At the DFT (PBEsol) level, silicon-doped Hf$_{0.5}$Zr$_{0.5}$O$_{2}$ in the polar Pca2_1 phase, Si on 6.25% of cation sites ((111) film at -2% biaxial strain, one quasi-random Hf15Zr15Si2O64 cell) (remark: not checked against measurements; linear only in small fields) shows an orientationally averaged static dielectric constant, clamped cell of 28.1, an out-of-plane static relative permittivity of the film, strain-clamped of 30.5, a clamped static relative permittivity along a (long axis) of 20.1, an ε$_{22}$^S (static) of 29.1 and a κ along the polar axis c (static, fixed strain) of 35.2.
According to DFT (PBEsol), polar orthorhombic (Pca21) ZrO2 ((101) film at -1% biaxial strain) (remark: not checked against measurements) has an orientationally averaged static dielectric constant, clamped cell of 25.5, an out-of-plane static relative permittivity of the film, strain-clamped of 25.2, an orientationally averaged ε$_{∞}$ of 5.53, a clamped static relative permittivity along a (long axis) of 22.3, an ε$_{22}$^S (static) of 27.3 and a κ along the polar axis c (static, fixed strain) of 27.0.
At the DFT (PBEsol) level, tetragonal P42/nmc HfO$_{2}$ with Al and Nb substituting 6.25% and 6.25% of the cations, respectively (clamped to the polar phase's (001) plane at -2% biaxial strain, in its own lowest orientation, one quasi-random Hf28Al2Nb2O64 cell) (remark: the same calculation in r2SCAN+rVV10 missed its lab check; the tetragonal cell is distorted, and is tetragonal only on average) shows an orientationally averaged static dielectric constant, clamped cell of 28.0, a static ε$_{r}$ normal to the film (constant strain, C$_{4}$ axis along the film normal) of 18.3, a smallest principal value of ε$_{r}$^S (static) of 18.2, an intermediate principal low-frequency dielectric constant at constant strain, ionic plus electronic of 28.3 and a maximum principal value of the clamped static dielectric tensor (constant strain) of 37.5.
At the r2SCAN meta-GGA level, HfO$_{2}$ with the monoclinic P21/c crystal structure (clamped to the polar phase's (111) plane at +1% biaxial strain, in its own lowest orientation) (remark: not checked against measurements) shows an orientationally averaged static dielectric constant, clamped cell of 18.6, a strain-clamped static relative permittivity normal to the film, long axis at about 55° and twofold axis at about 55° to the normal, which lies in the obtuse angle of 20.0, an orientationally averaged ε$_{∞}$ of 4.71, a smallest principal value of ε$_{r}$^S (static) of 15.7, an intermediate principal low-frequency dielectric constant at constant strain, ionic plus electronic of 19.5 and a maximum principal value of the clamped static dielectric tensor (constant strain) of 20.5.
At the DFT (PBEsol) level, S-doped rutile TiO$_{2}$ (1 S replacing O in 8 formula units) (stress-free, space group Cm, the ideal rutile cell's axes a ≤ b, single domain at 0 K and fixed strain) (remark: the same calculation in r2SCAN+rVV10 missed its lab check; the cell is polar, so this may be a frozen ferroelectric's response; undoped rutile TiO2 comes out much too soft) shows an isotropic average of the static dielectric tensor of 73.0, a static relative permittivity along the a axis of 63.7, a b-axis static dielectric constant of 60.1 and a static ε$_{r}$ along c of 95.2.
According to DFT-LDA, Sn-doped t-ZrO$_{2}$ (P42/nmc, 37.5% Sn on cation sites) (stress-free, one quasi-random Zr20Sn12O64 cell) (remark: the same calculation in r2SCAN+rVV10 missed its lab check; functionals disagree widely) has an orientationally averaged static dielectric constant, clamped cell of 36.8, a smallest principal value of ε$_{r}$^S (static) of 18.3, an intermediate principal low-frequency dielectric constant at constant strain, ionic plus electronic of 37.4 and a maximum principal value of the clamped static dielectric tensor (constant strain) of 54.6.
At the r2SCAN+rVV10 level, vacancy-compensated Cr-doped HfO$_{2}$ (monoclinic, P21/c) with 12.5% Cr on cation sites and 3.12% vacancies on O sites (stress-free, one quasi-random Hf28Cr4O62 cell) shows an orientationally averaged static dielectric constant, clamped cell of 16.5, a smallest principal value of ε$_{r}$^S (static) of 14.1, an intermediate principal low-frequency dielectric constant at constant strain, ionic plus electronic of 17.1 and a maximum principal value of the clamped static dielectric tensor (constant strain) of 18.2.
According to DFT (PBEsol), Nd-doped, O-deficient anatase TiO$_{2}$ (2 Nd_Ti + 1 V_O in 8 f.u.) (lowest arrangement found, stress-free, space group P1, the ideal anatase cell's axes a ≤ b, single domain at 0 K and fixed strain) (remark: the same calculation in r2SCAN+rVV10 missed its lab check; the anatase cell is probably only metastable; the anatase cell is partly reconstructed) has an isotropic average of the static dielectric tensor of 18.8, a static relative permittivity along the a axis of 25.1, a b-axis static dielectric constant of 15.7 and a static ε$_{r}$ along c of 15.5.